- Ba3Mo2O7 in I4/mmm, -1% biaxial strain in the (110) plane: PET-OMAD-S (machine-learned potential) elastic strain energy 2.185 meV/atom, avg. in-plane stress (+ = tension) -2.475 GPa
- K₂LiOs₂O₆ in R3̄, -1.6% uniaxial strain along [0001]: SevenNet-l3i5 (machine-learned potential) elastic strain energy 1.165 meV/atom, σ_uniaxial (tensile > 0) -1.655 GPa
- Ba₂SrTi₃O₉ in P4/mmm, -3% uniaxial strain along [100]: DFT-PBEsol elastic strain energy 10.71 meV/atom, σ_uniaxial (tensile > 0) -9.437 GPa
- orthorhombic MnAl₆, +0.75% biaxial strain in the (001) plane: PET-OMAD-S (machine-learned potential) elastic strain energy 1.038 meV/atom, avg. in-plane stress (+ = tension) 1.470 GPa
- LiLaW2O8 in I-4, -2% biaxial strain in the (001) plane: PET-OMAD-S (machine-learned potential) elastic strain energy 4.181 meV/atom, avg. in-plane stress (+ = tension) -2.830 GPa
- In₂GaAlO₆ in R3, -0.8% biaxial strain in the (0001) plane: DFT-PBE elastic strain energy 1.877 meV/atom, avg. in-plane stress (+ = tension) -3.104 GPa
- Ag3AuIn4N4I4 in C2, -1.2% uniaxial strain along [010]: PET-OMat-S (machine-learned potential) elastic strain energy 0.451 meV/atom, σ_uniaxial (tensile > 0) -0.480 GPa
- Pt₂Ni₂SiGe₃ in Pm, +1.5% biaxial strain in the (010) plane: SevenNet-0 (machine-learned potential) elastic strain energy 1.307 meV/atom, avg. in-plane stress (+ = tension) 0.956 GPa
- MgZn₃O₄ in P4̄m2, +1.5% uniaxial strain along [110]: r²SCAN+rVV10 elastic strain energy 0.491 meV/atom, σ_uniaxial (tensile > 0) 0.930 GPa
- SnSiO4 in Cmmm, -1.2% biaxial strain in the (010) plane: rigid-ion Morse (force field) elastic strain energy 6.430 meV/atom, avg. in-plane stress (+ = tension) -8.760 GPa
- La₃YO₆ in Pm, -0.5% biaxial strain in the (001) plane: SevenNet-0 (machine-learned potential) elastic strain energy 0.180 meV/atom, avg. in-plane stress (+ = tension) -0.368 GPa
- 2H-silver cobalt oxide in P6₃/mmc, +1.5% biaxial strain in the (0001) plane: SevenNet-0 (machine-learned potential) elastic strain energy 3.730 meV/atom, avg. in-plane stress (+ = tension) 3.260 GPa